[HSE06] LaNb2O6Cl [Pnma, #62]: computed band gap = 4.15 eV
[r²SCAN+rVV10] RbLiPbI4 [P21/m]: computed band gap = 3.05 eV
[HSE06] BaSn5Te6 [C2/m, #12]: computed band gap = 0.75 eV
[r2SCAN] LuNi2Si2 [I4/mmm, #139]: computed band gap = 0.00 eV
[r2SCAN] FeNi5P [P4/mmm, #123]: computed band gap = 0.00 eV
[r²SCAN+rVV10] C16H17NSi [P21/m, #11]: computed band gap = 3.07 eV
[HSE06] LiCuPu2O2Se2 [P-4m2, #115]: computed band gap = 1.94 eV
[HSE06] CsRbTlCl3 [P21/m, #11]: computed band gap = 4.36 eV
[HSE06] Ba3Pb2Cl10 [R-3m, #166]: computed band gap = 4.95 eV
[HSE06] As2Se3 [Pnma, #62]: computed band gap = 1.28 eV [lab value: As2Se3 (phase not stated): optical gap 1.78 eV (single crystal, 298 K, photon energy where absorption coefficient is 100 cm-1)]
[HSE06] AmCl4 [P-1, #2]: computed band gap = 2.68 eV
[r²SCAN+rVV10] Ba5YTe6 [C2/m]: computed band gap = 0.00 eV
[HSE06] Mg2AlPaS6 [R3, #146]: computed band gap = 2.75 eV
[HSE06] NH4BF4 [Pnma, #62]: computed band gap = 10.31 eV
[r2SCAN] LiAgAl2Se4 [I-4, #82]: computed band gap = 2.61 eV
[r2SCAN] Pt2CuAu [R-3m, #166]: computed band gap = 0.00 eV